DFT results

crystal	space group	case	functional	result
Ni$_{8}$Mo	I4/mmm	-	HISS	mean density of states in a window of roughly ±0.2 eV centred on E$_{F}$ 0.500 states/eV per atom
Zn$_{3}$K$_{2}$O$_{4}$	C2/c	neutral Zn vacancy (site 1 of 2), 36 atoms/cell	r2SCAN0	calculated largest energy gap near the Fermi level 2.667 eV; calculated energy gap between occupied and unoccupied states 1.258 eV; net spin magnetization integrated over the cell 2 μB; largest local magnetic moment (spin contribution) 0.609 μB